Calculated properties

r²SCAN gives the Mg-Sc-Co-Ni compound Mg<sub>4</sub>Sc<sub>4</sub>CoNi [Cmmm] (remark: doubtful) a ΔH<sub>f</sub> of -0.22 eV per atom.

OFR2 predicts that the Ta-Ni compound Ta<sub>2</sub>Ni<sub>3</sub> [P4/nmm] (remark: doubtful: it includes the strain energy of another functional's geometry) has a ΔH<sub>f</sub> of -0.30 eV per atom.

PET-OMat-S (machine-learned potential) gives Zr5Se4 [I4/m] a ΔH<sub>f</sub> of -1.16 eV per atom.

vdW-DF3-opt2 gives ordered In<sub>0.125</sub>Ga<sub>0.875</sub>Sb [Fmm2] a ΔH<sub>f</sub> of -0.12 eV per atom.

BEEF-vdW predicts that the Cr-Mn-Ni compound CrMnNi<sub>4</sub> [Amm2] (remark: doubtful: it includes the strain energy of another functional's geometry) has a ΔH<sub>f</sub> of 0.07 eV per atom.

revTPSS predicts that Al2WO6 [P-31m] (remark: doubtful: it includes the strain energy of another functional's geometry) has a ΔH<sub>f</sub> of -2.56 eV per atom.

r²SCAN predicts that the Zr-V-Ag compound ZrVAg [P4/nmm] has a ΔH<sub>f</sub> of 0.00 eV per atom.

MACE-MPA-0 (machine-learned potential) predicts that the Ta-Mo compound Ta<sub>5</sub>Mo<sub>2</sub> [I4/mmm] has a ΔH<sub>f</sub> of -0.12 eV per atom.

SCAN+rVV10 predicts that Zr<sub>2</sub>TiSe<sub>3</sub>Te<sub>3</sub> [Cm] (remark: doubtful: it includes the strain energy of another functional's geometry) has a ΔH<sub>f</sub> of -1.16 eV per atom.

r2SCAN+rVV10+SOC predicts that ordered ZnTe<sub>0.75</sub>Se<sub>0.25</sub> [I4mm] has a ΔH<sub>f</sub> of -0.44 eV per atom.

r2SCAN+D3(BJ) predicts that MgAu<sub>2</sub>F<sub>8</sub> (magnesium gold fluoride) [C2/m] has a ΔH<sub>f</sub> of -1.89 eV per atom.

HSE gives the Y-Sc compound Y<sub>3</sub>Sc<sub>2</sub> [R-3m] (remark: doubtful: it includes the strain energy of another functional's geometry) a ΔH<sub>f</sub> of 0.10 eV per atom.